We ran DD-PBE0 on HSE06 geometries on the complex formed by interstitial N and Sc on the Al site in wurtzite AlN (q = 0, S = 1/2, approximate Cs symmetry) and found that its total spin-up minus spin-down population of the Al atoms is 0.09 electrons, its total spin-up minus spin-down population of the N atoms is 0.93 electrons and its total spin-up minus spin-down population of the Sc atoms is -0.01 electrons.
When an interstitial W atom in α-Al2O3 (q = +2, S = 1, approximate S6 symmetry) is calculated with r2SCAN on HSE06 geometries, the total spin-up minus spin-down population of the Al atoms is 0.05 electrons, the total spin-up minus spin-down population of the O atoms is 0.52 electrons and the total spin-up minus spin-down population of the W atoms is 1.43 electrons.